DFT results

PET-MAD-S 1.6 (machine-learned potential) predicts that Ba$_4$SnCl$_{10}$ [No. 87] (remark: without LO-TO splitting) has a maximum zone-center phonon frequency (no LO-TO splitting) of 195 cm⁻¹.

HSE06 predicts that BeCdHgTe3 [P3m1] has a computed band-gap energy of 1.23 eV.

GW (G0W0@r2SCAN) gives CaAg2SnS4 [I-42m] a computed band-gap energy of 2.20 eV.

r2SCAN predicts that UAg2Si2 [I4/mmm] has a V/N of 18.7 Å³ per atom.

PET-OMat-S+D3(BJ) (machine-learned potential) predicts that Sn$_2$PtS$_6$ [No. 164] has an enthalpy of formation of -0.52 eV atom⁻¹.

rev-vdW-DF2 predicts that CrPTe$_3$ [No. 12] has a near-Fermi-level density of states (DOS, window half-width ≈ 0.2 eV) of 0.364 states/eV per atom, a spin polarization near the Fermi level of -3.21 % and a maximum site-projected spin moment of 2.810 μ_B.

PBEsol predicts that In$_7$N$_3$Sb$_2$As$_2$ [No. 1] has a V/N of 23.0 Å³ per atom.

LDA gives VAlO$_3$ [No. 194] a net spin moment of 0.40 Bohr magnetons per atom.

BLYP predicts that Cs$_2$InH$_5$ [No. 123] (uniaxially strained by +1% along [110]) has a computed E$_g$ (direct) of 2.116 eV.

r2SCAN gives AgPd2Zn [P4/mmm] (started as Cmmm) a V/N of 15.1 Å³ per atom.

WC predicts that Ba2RuFeS6 [Fm-3m] has a near-Fermi-level density of states (DOS, window half-width ≈ 0.2 eV) of 0.923 states/eV per atom, a spin polarization near the Fermi level of -7.48 % and a maximum site-projected spin moment of 2.775 μ_B.

PET-OMat-S (machine-learned potential) gives ordered Rb$_{0.5}$Na$_{2.5}$As [No. 71] (ε$_{biax}$ = -0.5% in the (010) plane) a V/N of 32.5 Å³ per atom.

HSE06 gives SiGe [I-4] a computed E$_g$ (direct) of 1.854 eV and a hole effective mass (harmonic mean over directions) of 0.168 mₑ.

r2SCAN+D3(BJ) gives WV$_2$SnS$_8$ [No. 10] (remark: doubtful) a V/N of 19.2 Å³ per atom.

HSE06 predicts that Pb2P2O7 [C2/m] (remark: doubtful: it includes the strain energy of another functional's geometry) has an enthalpy of formation of -2.05 eV atom⁻¹.

BEEF-vdW predicts that TiBi2AlO6 [R3] has a near-Fermi-level density of states (DOS, window half-width ≈ 0.2 eV) of 0.326 states/eV per atom.

MS2 predicts that GeSi$_5$ [No. 13] (ε$_{biax}$ = +1% in the (001) plane) has a hole effective mass (harmonic mean over directions) of 0.254 mₑ, an energy difference ΔE with respect to the unstrained lattice of 2.204 meV per atom and an average in-plane stress (σ$_{xx}$ + σ$_{yy}$)/2 (tensile > 0) of 1.761 GPa.

SevenNet-l3i5 (machine-learned potential) gives Ni$_5$GaP [No. 123] a C$_{44}$ of 73.90 GPa, a Hill-averaged Poisson ratio of 0.352, a longitudinal sound speed in the polycrystalline material of 5.791 km/s, a polycrystalline shear wave velocity of 2.765 km/s and a Debye characteristic temperature from elastic data of 409.4 K.

MN15 predicts that Sc3YGaN5 [Imm2] has a computed E$_g$ (direct) of 3.409 eV.

r2SCAN gives NbV$_5$C$_3$ [No. 157] an enthalpy of formation of -0.56 eV atom⁻¹.

rVV10 gives C$_6$H$_4$BClF$_3$AsO$_2$ [No. 15] an effective mass of electrons of 3.31 mₑ.

PBEsol+DMFT gives MoIr2Co [Ama2] (+3% uniaxial strain along [100]) a largest paramagnetic-state d-shell local moment at long times of 0.421 μ_B, an instantaneous d-shell moment (maximum over sites) of 1.770 μ_B and a quasiparticle mass enhancement 1/Z of 1.423.

PBEsol predicts that KLaAs [No. 44] has a V/N of 30.3 Å³ per atom.

evGW0@PBEsol predicts that LiAgAl$_2$Sn$_2$Se$_8$ [No. 44] (uniaxially strained by +1% along [001]) has a computed E$_g$ (direct) of 0.703 eV and a median optical transition energy of 5.079 eV.